## GaInS2 (No. 15)
GGA-PBEsol results
E_form: -0.56 eV/atom

## KNaSnPbBr6 (R3)
r²SCAN results
E_form: -1.42 eV/atom

## PtLa2Ge3 (No. 44)
TM results
remark: doubtful: it includes the strain energy of another functional's geometry
E_form: -0.98 eV/atom

## Cr3Si-type PtTa3
MS2 results
E_form: -0.43 eV/atom

## Cs2AgBiBr6 (Fm-3m)
GGA-PBEsol results
E_form: -1.26 eV/atom

## Cu2RuTa (No. 139)
r²SCAN results
E_form: -0.11 eV/atom

## Y4GaInSb6 (No. 8)
vdW-DF-cx results
remark: doubtful: it includes the strain energy of another functional's geometry
E_form: -0.48 eV/atom

## Hg2GeSiBi4 (No. 82)
HSE results
E_form: 0.20 eV/atom

## NbTi4HfN6 (No. 123)
r2SCAN+SOC results
remark: doubtful: it includes the strain energy of another functional's geometry
E_form: -1.78 eV/atom

## double perovskite LuBa2SbO6
r2SCAN+D3(BJ) results
E_form: -3.02 eV/atom

## Ti2As (P4/nmm)
RPA@r2SCAN results
E_form: -0.85 eV/atom

## ZrHf2N (No. 71)
HSE results
E_form: -0.94 eV/atom

## LuSc3C2Cl4 (Pm)
rVV10 results
remark: doubtful: it relaxed to a cell whose proportions differ from the given one's by over 8%
E_form: -1.71 eV/atom

## Cd3BeTe4 (No. 156)
PET-OMAD-S+D3(BJ) (machine-learned potential) results
E_form: -0.21 eV/atom

## LiYPtPb (F-43m)
DFT-LDA results
E_form: -0.82 eV/atom

## Mg6ZnGa (Pm-3)
DFT-LDA results
E_form: -0.03 eV/atom

## AgSc2AsSe2 (I-4m2)
vdW-DF-C09 results
E_form: -0.92 eV/atom

## GaTlNa2Se6 (No. 8)
r²SCAN results
E_form: -0.48 eV/atom

## Zn3BeS3Te (No. 156)
HSE results
E_form: -0.80 eV/atom

## La2CuAuZn4Sn2 (Amm2)
AM05 results
remark: doubtful: it includes the strain energy of another functional's geometry
E_form: -0.46 eV/atom

## NiIr2Ba (No. 166)
r²SCAN results
E_form: -0.16 eV/atom

## Zn4CaSi3 (No. 123)
r²SCAN results
E_form: -0.17 eV/atom

## AlNi2Ca (No. 166)
PET-OMat-S (machine-learned potential) results
E_form: -0.39 eV/atom

## AlGaLa (No. 194)
PET-OMat-S (machine-learned potential) results
E_form: -0.60 eV/atom